DFT results

With r²SCAN, we obtain for a Pd interstitial defect (Pd_{i}) in tantalum disilicide (No. 180) a q_Bader(Pd) of -2.33 e, a μ(Pd) of 0 μ_B, a relaxation volume of 24.5 Å3, a d_min(Pd-Si) of 2.20 Å and a d_min(Pd-Ta) of 2.72 Å. Calculations on an extra Pd atom in amorphous TaB2 (relaxed from the largest voids, mean over sites) with r²SCAN (remark: a learned potential made the glass) yield a Bader charge of Pd at the saddle point of the lowest-barrier hop of -0.55 e, a Bader volume of Pd at the saddle point of the lowest-barrier hop of 15.3 Å3, a magnetic moment of Pd at the saddle point of the jump with the lowest migration barrier of 0 μ_B and a distance between Pd and the closest neighboring atom at the saddle point of the lowest-barrier jump of 2.07 Å. Calculations on an additional palladium atom in the amorphous Ni55W45 matrix (atom relaxed after insertion at the largest voids, unweighted mean over sites) with r²SCAN (remark: a learned potential made the glass) yield a Bader charge of Pd at rest of -0.60 e, a volume enclosed by the zero-flux surfaces around Pd at its equilibrium site of 15.6 Å3, a μ(Pd) at the equilibrium site of 0 μ_B and a nearest-neighbor distance of Pd in the relaxed structure of 2.52 Å. With r²SCAN, we obtain for a Pd dopant on an Al site (PdAl) in rhodium aluminide (No. 221) a q_Bader(Pd) of -0.40 e, a μ(Pd) of 0 μ_B, a relaxation volume of 3.1 Å3, a d_min(Pd-Rh) of 2.67 Å and a d_min(Pd-Al) of 2.92 Å. Calculations on decohesion at a (0001) layer of palladium atoms substituting for ruthenium in ruthenium (No. 194) (3.95 Pd atoms/nm² (1 per 4 primitive surface cells), charge-neutral supercell, cleaved between atomic layers 2.13 Å apart, Pd on the relaxed cleavage surface) with r²SCAN yield a q_Bader(Pd) of -0.29 e, a d_min(Pd-Ru) of 2.711 Å and a vertical position of Pd with respect to the outermost host atom (positive outward) of 0.19 Å.